Calculated properties

hexagonal NdIr3B2 in P6/mmm, +2.4% uniaxial strain along [11-20], other dimensions held by DFT-PBEsol -> total magnetic moment per atom 0.56 μB/atom
tetragonal Hf2SnO6 in I4/mmm, at 4 GPa by DFT-PBE -> computed minimum direct band gap 2.144 eV